First-principles data

Crystal & System & Method & Remark & d_min(Ti–Si) [Å] & Longest Ti–Si bond length [Å] & Interatomic distance of the Ti-I bond (substrate to adsorbate) [Å] \\
\hline
bare C54-TiSi2(001) & surface Ti atom (bonded to 8 Si, and to I of the adsorbate; level with the adsorbate-free surface's top heavy atom; one of 4 alike) beside reacted SiI4 (split into Si (on Si and Ti) and 4 × I (on Ti)), coverage 0.64 per nm² & r2SCAN+rVV10 & the thin slab distorts; the surface is metastable, as it has a lower form; other products may be lower & 2.62 & 2.85 & 2.63 \\